Calculated properties

Crystal & System & Functional & Remark & Result \\
\hline
α-cristobalite SiO2(101) with 4.9 Q³ silanols/nm² & C atom (in C6H17HfN2O; bonded to 3 H and N; 3.9 Å above the adsorbate-free surface's top heavy atom) of the adsorbed product of the step O-Hf(NEtMe)3* + H2O → O-Hf(NEtMe)2(OH)* + HNEtMe (earlier: Hf(NEtMe)4 binds at O-H and loses NEtMe as HNEtMe), surface coverage 0.61 nm⁻² & r2SCAN ΔSCF on r2SCAN+rVV10 geometries & not checked against measurements; the product may have lower forms & core-level C 1s binding-energy shift relative to C bonded to 3 H and N in gaseous Hf(NEtMe)4, a mean over 4 such atoms -0.16 eV; initial-state C 1s binding energy shift vs. C bonded to 3 H and N in gas-phase Hf(NEtMe)4, mean of 4 such atoms 0.17 eV; final-state part of the C 1s binding-energy shift vs. the mean of 4 C atoms bonded to 3 H and N in gas-phase Hf(NEtMe)4 -0.33 eV \\
hydroxylated α-Al2O3(0001), with 15.3 bridging OH per nm² & reaction (O)2Al(OiPr)* + H2O → (O)2Al(OH)* + iPrOH (co-reactant's ligand exchange; following O-H* + AlMe2(OiPr) → O-AlMe(OiPr)* + CH4 and then O-H* + O-AlMe(OiPr)* → (O)2Al(OiPr)* + CH4; the grafted Al is bonded to two O and one OH of the surface), 1.37 nm² cell & RPBE//r2SCAN+rVV10 & not checked against measurements & precursor-state adsorption energy before reaction (negative = bound) -0.27 eV; ΔE_rxn from the separated reactants to the separated products -0.17 eV; reaction energy to the adsorbed product state, referenced to the separated reactants, before desorption 0.51 eV; E_des of the gaseous product -0.68 eV \\
gaseous ReCl3 & name: rhenium trichloride & G0W0@ωB97X-D3(BJ)//ωB97X-D3(BJ) & not checked against measurements & electron binding energy of occupied level 1, numbered downward from the highest with degenerate levels taken together 8.9 eV; electron binding energy of occupied level 2, numbered downward from the highest with degenerate levels taken together 9.8 eV; electron binding energy of occupied level 3, numbered downward from the highest with degenerate levels taken together 10.2 eV; electron binding energy of occupied level 4, numbered downward from the highest with degenerate levels taken together 11.3 eV; electron binding energy of occupied level 5, numbered downward from the highest with degenerate levels taken together 11.5 eV; electron binding energy of occupied level 6, numbered downward from the highest with degenerate levels taken together 11.9 eV \\
V_O carrying 2 extra F atoms near the GeO2/Ge(001) heterointerface & 0.4 angstroms inside the GeO2 (amorphous) from interface 1 & DFT (r2SCAN) & one site in one model; not checked against measurements & binding energy (positive if bound) relative to 2 separate atoms of interstitial F 4.5 Å into the amorphous GeO2 (Fermi level at the VBM of Ge) 2.59 eV; binding energy (positive if bound) relative to 2 separate atoms of interstitial F 4.5 Å into the amorphous GeO2 (Fermi level at mid-gap of Ge) 2.33 eV; binding energy (positive if bound) relative to 2 separate atoms of interstitial F 4.5 Å into the amorphous GeO2 (Fermi level at the CBM of Ge) 2.06 eV \\
amorphous Ga-Zn oxide (Ga:Zn = 1:2) & O atom (bonded to 4 Zn; to 1 Ga and 2 Zn without the defect; 3.64 Å from the defect) at interstitial H (charge -1; as a hydroxyl; nearest metals Ga at 2.4 Å, Ga at 2.5 Å, Zn at 2.8 Å, Ga at 2.8 Å and Zn at 3.3 Å) & HSE06 on r2SCAN geometries & such values missed their lab check; a learned potential made the glass; it may ionize in a larger cell; metals trap two of the electrons, and in HSE06 such forms are almost never as stable as charge +1; includes a lasting rearrangement of the glass & ¹⁷O NMR quadrupolar coupling parameter C_Q 2.96 MHz \\
hydroxylated monoclinic HfO2(-111), with 2.3 terminal OH and 2.3 bridging OH per nm² & band of the C-H stretch of CH3 bonded to C (the higher in wavenumber of 2 such; one mode per cell) at the reacting site after the step O-H* + AlEt3 → O-AlEt2* + C2H6, 1.3 nm² cell & DFT (PBEsol) & not checked against measurements; the product may have lower forms & I_IR per cell (E ⊥ surface) 19 km/mol \\
an N dangling bond (backed by two Si) with Se in place of the N near the interface of nitrided SiO2 on Si(110) & 0.2 Å into the Si from interface 2 & DFT (r2SCAN) & one site in one model; the defect moves or rebonds away from this site; not checked against measurements & passivation reaction energy (negative if exothermic) exchanging atoms with trigonal Se and N2 molecules (Fermi level at mid-gap of Si) 0.96 eV \\
monoclinic Ga2O3 & C–Li defect pair (C(O)–Li(i)), charge -1, on the O site with 4 Ga at 1.87 to 2.07 Å, atom: Li with 3 O at 1.80 to 1.89 Å, 1 C at 2.21 Å and 2 Ga at 2.25 to 2.30 Å, part of the defect & DFT (r2SCAN) & - & ground-state Bader charge of Li 0.82 e \\
wurtzite AlN(0001) film sandwiched between Ti-terminated TiN(111) electrodes under short-circuit conditions & 8 cation planes thick, rock-salt TiN strained to fit the film, abrupt single-domain model, with 1 N added for each outermost cation at its top interface, polarized toward the top interface & PBEsol with a finer k-mesh on r2SCAN+rVV10 geometries & not checked against measurements; includes any change in the interface's reconstruction & energy relative to the stoichiometric interface (N2 reference at 0 K, uncorrected) -2.56 eV per N added \\
Ge at a Σ = 13 (510)[001] symmetric tilt GB in body-centred cubic Mo & on the most open Mo site of the GB, 1 solute/0.76 nm² & DFT (r2SCAN) & this method missed its lab check & segregation energy from substitutional solution in bulk molybdenum (negative when the solute is bound) -0.05 eV \\
scission of surface-bound Ti(CH3)Cl2 into surface-bound TiCl2 and CH3 on the N/Ti termination of TiN(100) & - & rev-vdW-DF2 & this method puts whole depositions too far uphill & ΔE_r (each adsorbed species calculated separately) 0.67 eV \\
bare θ-TaN(0001), ending in Ta & O atom (bonded to 3 Ta of the surface) of reacted acetic acid (split into C2H3O (on Ta), O (on Ta) and H (on Ta)), coverage 1.12 per nm² & r2SCAN+rVV10 & the surface is metastable, as it has a lower form; other products may be lower & shortest O–Ta bond length to the surface 2.04 angstrom; d_max(O–Ta) to the surface 2.09 angstrom; z − z(top heavy atom of the adsorbate-free surface) 1.2 angstrom \\
HCHO* → HCO* + H* on Ru(0001) already carrying 9.8 × 10¹⁴ CO/cm² & simulation cell of 1.02 nm² in the surface plane & r2SCAN+rVV10//rev-vdW-DF2 & the same calculation in rev-vdW-DF2 missed its lab check on clean surfaces' barriers; any barrier to entering the layer is left out & transition-state level on the energy profile, with the gas-phase reactant as zero -0.96 eV \\
perovskite CaTiO3 with 2 Nd for Ca and 2 Al for Ti in 8 formula units & one quasi-random cell, stress-free, space group Pm, pseudocubic axes a ≤ b ≤ c & DFT (LDA) & not checked against measurements; the perovskite cell's tilts and polarity may come from its cation order; includes local shifts around the defects & avg. Ti polar shift ∥ a 0.000 angstrom; b component of the average Ti polar displacement 0.019 angstrom; average polar shift of Ti in the c direction 0.003 angstrom \\
gaseous LaCl3(CO) & name: carbonyltrichlorolanthanum & ωB97X-D3(BJ) & - & zero-point vibrational energy 0.260 eV; minimum harmonic frequency ω_min 26 cm-1; ω_max (harmonic) 2313 cm-1 \\
hydroxylated hexagonal (wurtzite) ZnO(10-10) with terminal OH at 3.0, bridging OH at 3.0 and H2O at 3.0 per nm² & surface O atom (bonded to H and 3 Zn; donating an H bond to O; 1.6 Å below the adsorbate-free surface's top heavy atom) beside reacted EtSH (split into C2H5S (on Zn) and H2O (with OH from the slab, with no bond to the surface)), surface coverage 0.75 nm⁻² & r2SCAN+rVV10 & other products may be lower & bond length d(O-H) 1.02 angstrom; d_min(O–Zn) 1.98 angstrom; d_max(O–Zn) 2.01 angstrom; H-to-acceptor separation in the H bond donated to oxygen 1.58 angstrom \\